{"formula": "Si(111):Br (1 Br per top Si)", "case": "etch step (*Si)3SiBr + MeOH(g) → (*Si)3Si(OCH3) + HBr(g) (MeOH replacing Br), 1.15 nm² cell", "xc": "transition-state theory on HSE06-D3(BJ)//r2SCAN+rVV10 with a CCSD(T) cluster correction", "remark": "r2SCAN+rVV10 missed its lab check on barriers", "log₁₀ of the barrier-crossing rate (s⁻¹ per free site) from the gas phase at 25 °C and 1 Torr": -41.4, "log₁₀ of the barrier-crossing rate (s⁻¹ per free site) from the gas phase at 250 °C and 1 Torr": -23.7, "log₁₀ of the barrier-crossing rate (s⁻¹ per free site) from the gas phase at 600 °C and 1 Torr": -14.2, "log₁₀ of the surface reaction rate constant k (s⁻¹) from the adsorbed state at 25 °C": -34.9, "log₁₀ of the surface reaction rate constant k (s⁻¹) from the adsorbed state at 250 °C": -16.1}
{"formula": "Ge(100)-2×1 with the dangling bond of every dimer atom saturated by one I", "case": "etch step (*Ge)2(*GeI)GeI + HI(g) → (*Ge)2GeI2 + *GeHI (HI breaking the Ge-Ge dimer bond), 1.28 nm² cell", "xc": "transition-state theory on HSE06-D3(BJ)//r2SCAN+rVV10 with a ωB97M-V cluster correction", "remark": "r2SCAN+rVV10 missed its lab check on barriers", "log₁₀ of the barrier-crossing rate (s⁻¹ per free site) from the gas phase at 25 °C and 1 Torr": -37.5, "log₁₀ of the barrier-crossing rate (s⁻¹ per free site) from the gas phase at 250 °C and 1 Torr": -20.2, "log₁₀ of the barrier-crossing rate (s⁻¹ per free site) from the gas phase at 600 °C and 1 Torr": -10.8, "log₁₀ of the surface reaction rate constant k (s⁻¹) from the adsorbed state at 25 °C": -31.7, "log₁₀ of the surface reaction rate constant k (s⁻¹) from the adsorbed state at 250 °C": -12.9, "log₁₀ of the surface reaction rate constant k (s⁻¹) from the adsorbed state at 600 °C": -2.9}
{"formula": "α-cristobalite SiO2(101) with 4.9 × 10¹⁴ F atoms per cm²", "case": "ligand transfer F* + GaCl3 → Cl* + GaFCl2, which hands Cl to a top Si atom (originally bonded to 3 O and 1 F), 1.63 nm² cell", "xc": "transition-state theory on ωB97M-V//r2SCAN+rVV10 with a CCSD(T) cluster correction", "remark": "r2SCAN+rVV10 missed its lab check on barriers; a higher saddle may lie on the way; the products lie above the transition state", "log10 r (r in s⁻¹ per free site) from the gas phase at 1 Torr, 150 °C": -10.4, "log10 r (r in s⁻¹ per free site) from the gas phase at 1 Torr, 250 °C": -8.3, "log10 r (r in s⁻¹ per free site) from the gas phase at 1 Torr, 350 °C": -6.8, "log10 k (k in s⁻¹) at 150 °C, starting from the adsorbed state": -4.0, "log10 k (k in s⁻¹) at 250 °C, starting from the adsorbed state": -0.9, "log10 k (k in s⁻¹) at 350 °C, starting from the adsorbed state": 1.2}
{"formula": "otherwise H-covered 4H-SiC(000-1)", "case": "reaction H2O(g) → OH* + H* (dissociative adsorption) at two neighbouring top atoms (bare C and bare C), 0.98 nm² cell", "xc": "transition-state theory on HSE06-D3(BJ)//r2SCAN+rVV10", "remark": "r2SCAN+rVV10 missed its lab check on barriers; a lower path may exist; a spin crossing wasn't calculated", "log10 r (r in s⁻¹ per free site), from the gas phase at 1 Torr and 1100 °C": 1.7, "log10 r (r in s⁻¹ per free site), from the gas phase at 1 Torr and 1350 °C": 2.1, "log10 r (r in s⁻¹ per free site), from the gas phase at 1 Torr and 1600 °C": 2.4}
{"formula": "amorphous Al2O3 with 7.2 F/nm²", "case": "ligand transfer F* + SiCl(CH3)3 → Cl* + SiF(CH3)3, which hands Cl to a top Al atom (originally bonded to 2 O and 2 F), 1.11 nm² cell", "xc": "transition-state theory on r2SCAN+rVV10", "remark": "this method missed its lab check on barriers; one patch of a glass that a learned potential made; the barrier may be largely the molecule's release from another site; the surface is metastable, as it has a lower form", "log10 r (r in s⁻¹ per free site) from the gas phase at 1 Torr, 150 °C": -2.4, "log10 r (r in s⁻¹ per free site) from the gas phase at 1 Torr, 250 °C": -1.9, "log10 r (r in s⁻¹ per free site) from the gas phase at 1 Torr, 350 °C": -1.6, "log10 k (k in s⁻¹) at 150 °C, starting from the adsorbed state": 0.3, "log10 k (k in s⁻¹) at 250 °C, starting from the adsorbed state": 2.5, "log10 k (k in s⁻¹) at 350 °C, starting from the adsorbed state": 3.9}
{"formula": "chlorinated m-HfO2(-111) with 9.2 Cl/nm²", "case": "ligand transfer Cl* + Hdmae → dmae* + HCl (dmae = 2-dimethylaminoethoxide), which hands dmae to a top Hf atom (originally bonded to 4 O and 3 Cl), 1.31 nm² cell", "xc": "transition-state theory on r2SCAN+rVV10", "remark": "this method missed its lab check on barriers; a lower path may exist; includes the strain of a crowded layer", "log10 r (r in s⁻¹ per free site) from the gas phase at 1 Torr, 150 °C": -6.9, "log10 r (r in s⁻¹ per free site) from the gas phase at 1 Torr, 250 °C": -5.6, "log10 r (r in s⁻¹ per free site) from the gas phase at 1 Torr, 350 °C": -4.8, "log10 k (k in s⁻¹) at 150 °C, starting from the adsorbed state": -1.4, "log10 k (k in s⁻¹) at 250 °C, starting from the adsorbed state": 1.3, "log10 k (k in s⁻¹) at 350 °C, starting from the adsorbed state": 3.2}
{"formula": "GaAs(110), outermost Ga atoms each bonded to one OH, outermost As atoms each bonded to one H", "case": "reaction O-H* + TiCl4 → O-TiCl3* + HCl (first ligand exchange), 1.35 nm² cell", "xc": "transition-state theory on RPBE//r2SCAN+rVV10", "remark": "r2SCAN+rVV10 missed its lab check on barriers; a lower path may exist", "log10 r (r in s⁻¹ per free site), from the gas phase at 1 Torr and 400 °C": -3.4}
{"formula": "β-Si3N4(0001) with 6.0 F and 6.0 NH per nm²", "case": "etch step (*N)SiF3 + H(g) → *N• + SiHF3(g) (H• breaking the last Si-N back bond, from the Si side; once the site has reacted with 2 HF), 1.50 nm² cell", "xc": "transition-state theory on RPBE//r2SCAN+rVV10", "remark": "r2SCAN+rVV10 missed its lab check on barriers; a lower path may exist; semilocal DFT tends to lower or remove radicals' barriers", "log₁₀ of the barrier-crossing rate (s⁻¹ per free site) from the gas phase at 25 °C and 1 Torr": -5.2, "log₁₀ of the barrier-crossing rate (s⁻¹ per free site) from the gas phase at 250 °C and 1 Torr": -1.0, "log₁₀ of the barrier-crossing rate (s⁻¹ per free site) from the gas phase at 600 °C and 1 Torr": 1.3}
{"formula": "hydroxylated hexagonal-phase La2O3 (0001) (OH coverage = 10.0 nm⁻²)", "case": "reaction OH* + N2H4 → NHNH2* + H2O (surface group's replacement), 1.20 nm² cell", "xc": "transition-state theory on HSE06-D3(BJ)//r2SCAN+rVV10", "remark": "not checked against measurements; the barrier may be largely the molecule's release from another site; the products lie above the transition state; the saddle may be that of another motion", "log10 r (r in s⁻¹ per free site), from the gas phase at 1 Torr and 100 °C": -2.6, "log10 r (r in s⁻¹ per free site), from the gas phase at 1 Torr and 200 °C": -1.9, "log10 r (r in s⁻¹ per free site), from the gas phase at 1 Torr and 300 °C": -1.4, "log10 r (r in s⁻¹ per free site), from the gas phase at 1 Torr and 400 °C": -1.0, "log10 k (s⁻¹) for barrier crossing from the adsorbed state, 100 °C": -1.7, "log10 k (s⁻¹) for barrier crossing from the adsorbed state, 200 °C": 1.3}
{"formula": "θ-TaN(0001), with a full layer of NH in the places of the next N", "case": "reaction N-TaCl4* + H → N-TaCl3* + HCl (ligand's removal by a hydrogen atom; following N-H* + TaCl5 → N-TaCl4* + HCl; the grafted Ta is bonded to one N of the surface), 0.89 nm² cell", "xc": "transition-state theory on r2SCAN+rVV10", "remark": "not checked against measurements; its electronic state is in doubt", "log10 r (r in s⁻¹ per free site), from the gas phase at 1 Torr and 100 °C": 5.0, "log10 r (r in s⁻¹ per free site), from the gas phase at 1 Torr and 200 °C": 5.1, "log10 r (r in s⁻¹ per free site), from the gas phase at 1 Torr and 300 °C": 5.1, "log10 r (r in s⁻¹ per free site), from the gas phase at 1 Torr and 400 °C": 5.2}
{"formula": "amorphous Ta2O5 with 4.7 OH per nm²", "case": "reaction O-AlMe(OiPr)* + H2O → O-Al(OH)(OiPr)* + CH4 (co-reactant's ligand exchange; following O-H* + AlMe2(OiPr) → O-AlMe(OiPr)* + CH4; the grafted Al is bonded to one O and one OH of the surface), 1.27 nm² cell", "xc": "transition-state theory on ωB97M-V//r2SCAN+rVV10", "remark": "r2SCAN+rVV10 missed its lab check on barriers; one patch of a glass that a learned potential made", "log10 r (r in s⁻¹ per free site), from the gas phase at 1 Torr and 100 °C": -3.5, "log10 r (r in s⁻¹ per free site), from the gas phase at 1 Torr and 200 °C": -2.4, "log10 r (r in s⁻¹ per free site), from the gas phase at 1 Torr and 300 °C": -1.6, "log10 r (r in s⁻¹ per free site), from the gas phase at 1 Torr and 400 °C": -1.1, "log10 k (s⁻¹) for barrier crossing from the adsorbed state, 100 °C": -0.4, "log10 k (s⁻¹) for barrier crossing from the adsorbed state, 200 °C": 2.4}
{"formula": "amorphous Si2N2O with 1.7 NH2, 3.4 OH and 3.4 NH per nm²", "case": "etch step (*N)(*O)2Si(NH2) + H2O(g) → (*N)(*O)2Si(OH) + NH3(g) (H2O replacing NH2), at the Si that starts bonded to O at 1.63, O at 1.64, N at 1.71 and N at 1.72 Å, whose 1.71 Å bond breaks, 1.18 nm² cell", "xc": "transition-state theory on RPBE//r2SCAN+rVV10", "remark": "r2SCAN+rVV10 missed its lab check on barriers; its edge-sharing tetrahedra may be unusually reactive; one patch of a glass that a learned potential made; one site of one small amorphous model; the surface is metastable, as it has a lower form", "log₁₀ of the barrier-crossing rate (s⁻¹ per free site) from the gas phase at 250 °C and 1 Torr": -7.9, "log₁₀ of the barrier-crossing rate (s⁻¹ per free site) from the gas phase at 600 °C and 1 Torr": -4.1, "log₁₀ of the surface reaction rate constant k (s⁻¹) from the adsorbed state at 25 °C": -7.0, "log₁₀ of the surface reaction rate constant k (s⁻¹) from the adsorbed state at 250 °C": 1.6}
{"formula": "a-InGaZnO4 surface with an areal OH density of 6.9 × 10¹⁴ cm⁻²", "case": "reaction O-H* + InCp → O-In* + CpH (first ligand exchange), 1.16 nm² cell", "xc": "transition-state theory on RPBE//r2SCAN+rVV10", "remark": "r2SCAN+rVV10 missed its lab check on barriers; a higher saddle may lie on the way; one patch of a glass that a learned potential made", "log10 of the barrier-crossing rate in s⁻¹ per vacant site from the gas phase at 100 °C and 1 Torr": -8.6, "log10 of the barrier-crossing rate in s⁻¹ per vacant site from the gas phase at 200 °C and 1 Torr": -6.5, "log10 of the barrier-crossing rate in s⁻¹ per vacant site from the gas phase at 300 °C and 1 Torr": -5.1, "log10 of the barrier-crossing rate in s⁻¹ per vacant site from the gas phase at 400 °C and 1 Torr": -4.1}
{"formula": "β-ZrF4 (-111) surface", "case": "ligand transfer F* + TiCl4 → Cl* + TiFCl3, which hands Cl to a top Zr atom (originally bonded to 6 F), 1.80 nm² cell", "xc": "transition-state theory on HSE06-D3(BJ)//r2SCAN+rVV10", "remark": "r2SCAN+rVV10 missed its lab check on barriers; a higher saddle may lie on the way; the products lie above the transition state", "log10 r (r in s⁻¹ per free site) from the gas phase at 1 Torr, 150 °C": 3.3, "log10 r (r in s⁻¹ per free site) from the gas phase at 1 Torr, 250 °C": 2.8, "log10 r (r in s⁻¹ per free site) from the gas phase at 1 Torr, 350 °C": 2.5, "log10 k (k in s⁻¹) at 150 °C, starting from the adsorbed state": 8.2, "log10 k (k in s⁻¹) at 250 °C, starting from the adsorbed state": 8.9, "log10 k (k in s⁻¹) at 350 °C, starting from the adsorbed state": 9.4}
{"formula": "bare wurtzite ZnO(10-10)", "case": "ligand transfer O* + SOF2 → O-SOF* + F*, which hands F to a top Zn atom (originally bonded to 3 O), 1.34 nm² cell", "xc": "transition-state theory on r2SCAN+rVV10", "remark": "not checked against measurements", "log10 r (r in s⁻¹ per free site) from the gas phase at 1 Torr, 350 °C": 4.1, "log10 k (k in s⁻¹) at 150 °C, starting from the adsorbed state": 7.0, "log10 k (k in s⁻¹) at 250 °C, starting from the adsorbed state": 7.9, "log10 k (k in s⁻¹) at 350 °C, starting from the adsorbed state": 8.6}
{"formula": "pristine NiO(100) surface", "case": "etch step CH3F(g) → CH3 (on 1 Ni) + F (on 1 Ni) (CH3F breaking its C-F bond), 1.38 nm² cell", "xc": "transition-state theory on RPBE//r2SCAN+rVV10", "remark": "not checked against measurements; no Hubbard U", "log10 r (r in s⁻¹ per free site) from the gas phase at 1 Torr, 25 °C": -26.9, "log10 r (r in s⁻¹ per free site) from the gas phase at 1 Torr, 250 °C": -13.8, "log10 r (r in s⁻¹ per free site) from the gas phase at 1 Torr, 600 °C": -6.5}